Calculated properties

Task: estimate the HSE06 hybrid DFT result for the calcium-tantalum pair (CaZr–TaZr) in baddeleyite (ZrO2) (charge -2, spin 1/2, about C1 symmetry, nucleus: Zr with 7 O at 1.98 to 2.34 Å, 3.9 Å from the atom with the most spin) (remark: hardly checked against measurements for such a metal; the isotropic part is numerically unsure by about 3 MHz; the isotropic part lacks core polarization).
Answer: isotropic hyperfine parameter a for zirconium-91 6.19 MHz